Formula; Space group; Method; Rigidity modulus [GPa]; Modulus of elasticity [GPa]
ZnNa2F4; Fd-3m; r2SCAN; 19; 52